Computed values

[rev-vdW-DF2] C2H4_ad → 2 CH2_ad on Al/Co-terminated CoAl(110) (remark: this method missed its lab check; the program warned about an electronic state): forward activation barrier from the adsorbed reactant = 1.26 eV, saddle-point energy with respect to the gaseous reactant = -0.13 eV
[r2SCAN+rVV10//rev-vdW-DF2] surface decomposition of SiH2Cl2* to SiHCl2* + H* on the Si termination of TaSi2(10-12) (remark: the same calculation in rev-vdW-DF2 missed its lab check): forward activation barrier from the adsorbed reactant = 0.06 eV, saddle-point energy with respect to the gaseous reactant = -0.85 eV
[optB88-vdW//rev-vdW-DF2] the reaction Al(Me-amd)(CH3)* → Al(CH3)* + Me-amd* on Al/Rh-terminated RhAl(110), Me-amd: N,N'-dimethylacetamidinate (remark: the same calculation in rev-vdW-DF2 missed its lab check): forward activation barrier from the adsorbed reactant = 0.39 eV
[r2SCAN+rVV10//rev-vdW-DF2] the reaction CH2CH2I* → CH2CHI* + H* on Ir(111) (remark: the same calculation in rev-vdW-DF2 missed its lab check): forward activation barrier from the adsorbed reactant = 1.28 eV
[r2SCAN+rVV10//rev-vdW-DF2] splitting of adsorbed SiH2Cl into adsorbed SiH2 and one chlorine adatom on the silicon-terminated (210) face of HfSi (axis lengths b < c < a) (remark: the same calculation in rev-vdW-DF2 missed its lab check): forward activation barrier from the adsorbed reactant = 0.05 eV
[r2SCAN+rVV10//rev-vdW-DF2] the reaction CH3Cl* → CH3* + Cl* on W(110) (remark: the same calculation in rev-vdW-DF2 missed its lab check; a structure isn't fully relaxed): forward activation barrier from the adsorbed reactant = 0.17 eV, saddle-point energy with respect to the gaseous reactant = -0.60 eV
[RPBE//rev-vdW-DF2] dissociation of Ti(CH3CH(CH2)CH3)Cl3* into Ti(CH3C(CH2)CH3)Cl3* and H* on Al-terminated Al3Ti(110) (remark: further bonds break past the saddle): forward activation barrier from the adsorbed reactant = 0.74 eV
[rev-vdW-DF2] the reaction CH3NC(CH)O* → CH3NC(C)O* + H* on Ru(10-11) (remark: this method missed its lab check): forward activation barrier from the adsorbed reactant = 0.52 eV
[RPBE//rev-vdW-DF2] bond scission of adsorbed SiFCH3 that gives CH3* and SiF* on the Si-terminated (111) surface of CoSi2: forward activation barrier from the adsorbed reactant = 1.44 eV
[optB88-vdW//rev-vdW-DF2] the reaction SiHF3* → SiF3* + H* on Si/Ti-terminated Ti5Si3(0001) (remark: the same calculation in rev-vdW-DF2 missed its lab check; the program warned about an electronic state; the barrier may be too low, as DFT didn't follow the whole path; it probably has a faster way to split): forward activation barrier from the adsorbed reactant = 0.32 eV, saddle-point energy with respect to the gaseous reactant = -1.54 eV
[rev-vdW-DF2] Si2H6* → SiH3SiH2* + H* on Mo(110) precovered with 4.5 N(CH3)2/nm², periodic surface cell of 1.12 square nanometres (remark: this method missed its lab check on clean surfaces' barriers; it may split as it lands; the saddle is mainly another motion than the bond's breaking): forward activation barrier from the adsorbed reactant = 0.91 eV
[RPBE//rev-vdW-DF2] the reaction Ti(NH2)Cl4* → Ti(HCl)(NH)Cl3* on N/Ti-terminated TiN(100): forward activation barrier from the adsorbed reactant = 1.31 eV